{"compound": "Ba2CaMn2Bi2O2", "space_group": "I4/mmm", "system": "u: 4.0, double counting: following, kelvin: 600", "method": "PBEsol+DMFT at 600 K with U = 4 eV, paramagnetic", "band gap of the paramagnetic state from DMFT [eV]": 0.7, "largest screened local moment along one axis from paramagnetic DMFT [μ_B]": 4.6, "maximum instantaneous local moment along a single axis (DMFT) [μ_B]": 4.68}
{"compound": "Bi2ThO4F2", "space_group": "I41/amd", "method": "r²SCAN+rVV10", "ρ_calc [g/cm^3]": 9.61, "energy relative to competing phases [meV atom⁻¹]": 124, "crystal binding energy relative to isolated atoms [eV per atom]": 5.37}
{"compound": "TaNSe", "space_group": "R3̄m", "method": "DFT-HSE06", "calculated direct band gap [eV]": 0.75}
{"compound": "Ba-Au-Bi compound BaAuBi", "space_group": "P6₃/mmc", "method": "r²SCAN+rVV10", "ρ_calc [g/cm^3]": 9.33, "energy relative to competing phases [meV atom⁻¹]": -93, "crystal binding energy relative to isolated atoms [eV per atom]": 3.78, "DOS at E_F [per eV per atom]": 0.04}
{"compound": "ZnAlPSe", "space_group": "Pmn2₁", "method": "DFT-r2SCAN", "mean atomic volume [A^3/atom]": 22}
{"compound": "TlNbB₂O₆", "space_group": "Pmn2₁", "method": "r²SCAN+rVV10", "heat of formation [eV per atom]": -2.5}
{"compound": "copper nickel oxide (Cu₂NiO₄)", "space_group": "Pmma", "method": "DFT-r2SCAN", "heat of formation [eV per atom]": -0.8}
{"compound": "indium molybdenum fluoride (InMoF₆)", "space_group": "Imma", "method": "DFT-PBEsol", "maximum local magnetic moment [μ_B]": 1.60, "magnetization [T]": 0.00, "ferromagnetic stabilization energy relative to the lowest competing magnetic order [meV per magnetic atom]": -35}